{"formula": "amorphous In-Zn oxide (In:Zn = 1:1)", "case": "In atom (bonded to 6 O; 3.09 Å from the defect) at interstitial H (charge +1; as a hydroxyl; nearest metals In at 2.6 Å, In at 2.7 Å, In at 2.7 Å, In at 2.8 Å and In at 2.9 Å)", "xc": "HSE06 on r2SCAN geometries", "remark": "such values missed their lab check, which had only other elements; a learned potential made the glass", "¹¹⁵In nuclear quadrupole coupling constant (C_Q) [MHz]": 158}
{"formula": "amorphous In-Zn oxide (In:Zn = 2:1)", "case": "In atom (bonded to 5 O; 3.92 Å from the defect) at an O vacancy holding one H (charge +1; as H on metal; the missing O was bonded to 2 In and 2 Zn; nearest metals Zn at 2.2 Å, Zn at 2.3 Å, In at 2.3 Å, In at 2.6 Å and In at 3.0 Å)", "xc": "LAK on r2SCAN geometries", "remark": "such values missed their lab check, which had only other elements; a learned potential made the glass", "¹¹⁵In nuclear quadrupole coupling constant (C_Q) [MHz]": -259}
{"formula": "amorphous In-Ga-Zn oxide (In:Ga:Zn = 5:1:6)", "case": "In atom (bonded to 5 O; 3.33 Å from the defect) at interstitial H (charge +1; as a hydroxyl; nearest metals Ga at 2.4 Å, In at 2.6 Å, Zn at 2.9 Å, In at 3.1 Å and In at 3.2 Å)", "xc": "LAK on r2SCAN geometries", "remark": "such values missed their lab check, which had only other elements; a learned potential made the glass; the sign means little, as η is near 1", "¹¹⁵In nuclear quadrupole coupling constant (C_Q) [MHz]": 175}
{"formula": "amorphous In-Ga-Zn oxide (In:Ga:Zn = 3:1:1)", "case": "In atom (bonded to 6 O; 3.42 Å from the defect) at an O vacancy holding two H (charge 0; as two H on metals; the missing O was bonded to 1 In and 2 Ga; nearest metals Ga at 2.0 Å, Ga at 2.2 Å, In at 2.7 Å, In at 3.4 Å and In at 3.6 Å)", "xc": "HSE06 on r2SCAN geometries", "remark": "such values missed their lab check, which had only other elements; a learned potential made the glass", "¹¹⁵In nuclear quadrupole coupling constant (C_Q) [MHz]": -297}
{"formula": "amorphous In-Ga oxide (In:Ga = 3:1)", "case": "In atom (bonded to 4 O; 3.88 Å from the defect) at interstitial H (charge +1; as a hydroxyl; nearest metals Ga at 2.5 Å, In at 2.6 Å, In at 2.9 Å, In at 3.0 Å and In at 3.1 Å)", "xc": "DFT-r2SCAN", "remark": "such values missed their lab check, which had only other elements; a learned potential made the glass", "¹¹⁵In nuclear quadrupole coupling constant (C_Q) [MHz]": -248, "EFG asymmetry parameter η": 0.22}
{"formula": "amorphous In-Zn oxide (In:Zn = 1:5)", "case": "In atom (bonded to 5 O; 3.68 Å from the defect) at an O vacancy holding one H (charge +1; as H on metal; the missing O was bonded to 4 Zn; nearest metals Zn at 1.9 Å, Zn at 2.0 Å, Zn at 2.1 Å, Zn at 3.1 Å and Zn at 3.1 Å)", "xc": "DFT-r2SCAN", "remark": "such values missed their lab check, which had only other elements; a learned potential made the glass", "¹¹⁵In nuclear quadrupole coupling constant (C_Q) [MHz]": -189, "EFG asymmetry parameter η": 0.82}
{"formula": "amorphous mixed oxide of indium, gallium and zinc in the atomic proportions 2:1:2", "case": "In atom (bonded to 6 O; to 7 O without the defect; 3.52 Å from the defect) at interstitial H (charge -1; as H on metal; nearest metals Zn at 1.7 Å, Zn at 1.7 Å, In at 3.2 Å, In at 3.2 Å and Zn at 3.5 Å)", "xc": "DFT-r2SCAN", "remark": "such values missed their lab check, which had only other elements; a learned potential made the glass; usually not the lowest form at this charge", "¹¹⁵In nuclear quadrupole coupling constant (C_Q) [MHz]": -194, "EFG asymmetry parameter η": 0.48}
{"formula": "amorphous In-Ga oxide (In:Ga = 1:2)", "case": "In atom (bonded to 6 O at 2.09 to 2.39 Å), defect-free, quenched sample 4", "xc": "HSE06 on r2SCAN geometries", "remark": "such values missed their lab check, which had only other elements; a learned potential made the glass", "¹¹⁵In nuclear quadrupole coupling constant (C_Q) [MHz]": 237}
{"formula": "amorphous In-Zn-O with In:Zn = 1:3", "case": "In atom (with a share of the trapped electrons; neighbours O at 2.16, 2.21, 2.25 and 2.45 Å; nearest metal In at 2.89 Å; 2.93 Å from the defect) at interstitial H (charge -1; as a hydroxyl; nearest metals Zn at 2.4 Å, Zn at 2.9 Å, In at 2.9 Å, Zn at 2.9 Å and In at 3.0 Å)", "xc": "LAK on r2SCAN geometries", "remark": "such values missed their lab check, which had only other elements; a learned potential made the glass; it may ionize in a larger cell; metals trap two of the electrons, and in HSE06 such forms are almost never as stable as charge +1; includes a lasting rearrangement of the glass; the sign means little, as η is near 1", "¹¹⁵In nuclear quadrupole coupling constant (C_Q) [MHz]": -146, "EFG asymmetry parameter η": 0.93}
{"formula": "amorphous mixed oxide of indium, gallium and zinc in the atomic proportions 3:2:1", "case": "In atom (bonded to 6 O; to 5 O without the defect; 3.02 Å from the defect) at an O vacancy (charge 0; the missing O was bonded to 3 In; nearest metals In at 1.9 Å, In at 1.9 Å, In at 2.5 Å, In at 3.0 Å and Ga at 3.4 Å)", "xc": "DFT-r2SCAN", "remark": "such values missed their lab check, which had only other elements; a learned potential made the glass", "¹¹⁵In nuclear quadrupole coupling constant (C_Q) [MHz]": 383, "EFG asymmetry parameter η": 0.34}
{"formula": "amorphous In-Ga-Zn oxide (In:Ga:Zn = 2:1:3)", "case": "In atom (bonded to 6 O; to 5 O without the defect; 3.64 Å from the defect) at interstitial H (charge -1; as a hydroxyl; nearest metals Zn at 2.5 Å, Ga at 2.7 Å, Zn at 2.7 Å, In at 2.9 Å and In at 2.9 Å)", "xc": "DFT-r2SCAN", "remark": "such values missed their lab check, which had only other elements; a learned potential made the glass; it may ionize in a larger cell; metals trap two of the electrons, and in HSE06 such forms are almost never as stable as charge +1; includes a lasting rearrangement of the glass", "¹¹⁵In nuclear quadrupole coupling constant (C_Q) [MHz]": -171, "EFG asymmetry parameter η": 0.71}
{"formula": "amorphous In-Zn-O with In:Zn = 5:1", "case": "In atom (bonded to 5 O at 2.04 to 2.23 Å) (the lower in coupling of 2 such), quenched, defect-free, sample ID 5", "xc": "HSE06 on r2SCAN geometries", "remark": "such values missed their lab check, which had only other elements; a learned potential made the glass", "¹¹⁵In nuclear quadrupole coupling constant (C_Q) [MHz]": 65}
{"formula": "amorphous In-Ga-O with In:Ga = 2:1", "case": "In atom (bonded to 6 O; 3.39 Å from the defect) at an O vacancy holding one H (charge -1; as H on metal; the missing O was bonded to 1 In and 2 Ga; nearest metals Ga at 1.8 Å, Ga at 2.0 Å, In at 2.4 Å, Ga at 2.8 Å and In at 3.1 Å)", "xc": "LAK on r2SCAN geometries", "remark": "such values missed their lab check, which had only other elements; a learned potential made the glass; it may ionize in a larger cell; metals trap two of the electrons, and in HSE06 such forms are almost never as stable as charge +1", "¹¹⁵In nuclear quadrupole coupling constant (C_Q) [MHz]": 144}
{"formula": "amorphous mixed oxide of indium, gallium and zinc in the atomic proportions 1:4:1", "case": "In atom (bonded to 5 O; 3.39 Å from the defect) at an O vacancy holding two H (charge 0; as two H on metals; the missing O was bonded to 1 In, 1 Ga and 1 Zn; nearest metals Zn at 2.1 Å, Ga at 2.2 Å, In at 2.6 Å, Ga at 2.8 Å and Zn at 3.1 Å)", "xc": "HSE06 on r2SCAN geometries", "remark": "such values missed their lab check, which had only other elements; a learned potential made the glass", "¹¹⁵In nuclear quadrupole coupling constant (C_Q) [MHz]": 332}
{"formula": "amorphous In-Zn-O with In:Zn = 1:2", "case": "In atom (bonded to 5 O and 1 H; to 5 O without the defect; 1.96 Å from the defect) at interstitial H (charge -1; as H on metal; nearest metals Zn at 1.8 Å, In at 2.0 Å, Zn at 2.8 Å, Zn at 3.0 Å and In at 3.0 Å)", "xc": "HSE06 on r2SCAN geometries", "remark": "such values missed their lab check, which had only other elements; a learned potential made the glass; usually not the lowest form at this charge", "¹¹⁵In nuclear quadrupole coupling constant (C_Q) [MHz]": -130}
{"formula": "amorphous mixed oxide of indium, gallium and zinc in the atomic proportions 4:1:1", "case": "In atom (bonded to 5 O; 3.30 Å from the defect) at interstitial H (charge -1; as H on metal; nearest metals Zn at 1.7 Å, In at 1.8 Å, Ga at 2.8 Å, In at 3.3 Å and In at 3.4 Å)", "xc": "LAK on r2SCAN geometries", "remark": "such values missed their lab check, which had only other elements; a learned potential made the glass; usually not the lowest form at this charge; the sign means little, as η is near 1", "¹¹⁵In nuclear quadrupole coupling constant (C_Q) [MHz]": 116}
{"formula": "amorphous In-Ga oxide (In:Ga = 1:1)", "case": "In atom (bonded to 5 O and 1 H; to 5 O without the defect; 2.12 Å from the defect) at an O vacancy holding two H (charge 0; as two H on metals; the missing O was bonded to 3 Ga; nearest metals Ga at 1.6 Å, Ga at 2.1 Å, Ga at 2.4 Å, In at 3.3 Å and Ga at 3.4 Å)", "xc": "HSE06 on r2SCAN geometries", "remark": "such values missed their lab check, which had only other elements; a learned potential made the glass; includes a lasting rearrangement of the glass", "¹¹⁵In nuclear quadrupole coupling constant (C_Q) [MHz]": -350}
{"formula": "amorphous mixed oxide of indium, gallium and zinc in the atomic proportions 10:1:1", "case": "In atom (bonded to 5 O; 3.47 Å from the defect) at an O vacancy (charge +2; the missing O was bonded to 2 In and 1 Zn; nearest metals Zn at 1.7 Å, In at 2.5 Å, In at 2.6 Å, In at 3.4 Å and In at 3.5 Å)", "xc": "LAK on r2SCAN geometries", "remark": "such values missed their lab check, which had only other elements; a learned potential made the glass; the sign means little, as η is near 1", "¹¹⁵In nuclear quadrupole coupling constant (C_Q) [MHz]": 101}
{"formula": "low-density amorphous InGaZnO₄ (5.53 g/cm³)", "case": "In atom (bonded to 5 O; 3.28 Å from the defect) at an O vacancy holding two H (charge 0; as two H on metals; the missing O was bonded to 3 In and 1 Ga; nearest metals Ga at 1.9 Å, In at 2.3 Å, In at 2.4 Å, In at 2.8 Å and Zn at 3.3 Å)", "xc": "LAK on r2SCAN geometries", "remark": "such values missed their lab check, which had only other elements; a learned potential made the glass; includes a lasting rearrangement of the glass", "¹¹⁵In nuclear quadrupole coupling constant (C_Q) [MHz]": 167}
{"formula": "amorphous mixed oxide of indium, gallium and zinc in the atomic proportions 1:1:2", "case": "In atom (bonded to 5 O; 3.69 Å from the defect) at interstitial H (charge -1; as H on metal; nearest metals Ga at 1.7 Å, Zn at 2.2 Å, In at 2.2 Å, Zn at 2.8 Å and In at 3.1 Å)", "xc": "DFT-r2SCAN", "remark": "such values missed their lab check, which had only other elements; a learned potential made the glass; usually not the lowest form at this charge", "¹¹⁵In nuclear quadrupole coupling constant (C_Q) [MHz]": 271, "EFG asymmetry parameter η": 0.14}
{"formula": "amorphous In-Ga-O with In:Ga = 1:5", "case": "In atom (bonded to 5 O at 2.08 to 2.27 Å), quenched, defect-free, sample ID 6", "xc": "DFT-r2SCAN", "remark": "such values missed their lab check, which had only other elements; a learned potential made the glass", "¹¹⁵In nuclear quadrupole coupling constant (C_Q) [MHz]": -110, "EFG asymmetry parameter η": 0.86}
{"formula": "amorphous mixed oxide of indium, gallium and zinc in the atomic proportions 2:1:1", "case": "In atom (bonded to 6 O at 2.12 to 2.34 Å), quenched, defect-free, sample ID 8", "xc": "DFT-r2SCAN", "remark": "such values missed their lab check, which had only other elements; a learned potential made the glass", "¹¹⁵In nuclear quadrupole coupling constant (C_Q) [MHz]": 203, "EFG asymmetry parameter η": 0.83}
{"formula": "amorphous mixed oxide of indium, gallium and zinc in the atomic proportions 5:1:3", "case": "In atom (bonded to 5 O; 3.38 Å from the defect) at interstitial H (charge -1; as H on metal; nearest metals In at 1.8 Å, In at 1.9 Å, Zn at 2.7 Å, Zn at 3.4 Å and In at 3.4 Å)", "xc": "DFT-r2SCAN", "remark": "such values missed their lab check, which had only other elements; a learned potential made the glass; usually not the lowest form at this charge; includes a lasting rearrangement of the glass", "¹¹⁵In nuclear quadrupole coupling constant (C_Q) [MHz]": 178, "EFG asymmetry parameter η": 0.84}
{"formula": "amorphous mixed oxide of indium, gallium and zinc in the atomic proportions 2:3:1", "case": "In atom (bonded to 5 O; to 6 O without the defect; 2.83 Å from the defect) at an O vacancy with one H 3.4 Å away (charge -1; as H on metal; the missing O was bonded to 2 In, 1 Ga and 1 Zn; the metals nearest to the vacant site are In at 1.5 Å, In at 1.8 Å, In at 2.6 Å, In at 2.8 Å and Ga at 3.4 Å)", "xc": "HSE06 on r2SCAN geometries", "remark": "such values missed their lab check, which had only other elements; a learned potential made the glass; metals trap two of the electrons, and in HSE06 such forms are almost never as stable as charge +1", "¹¹⁵In nuclear quadrupole coupling constant (C_Q) [MHz]": -233}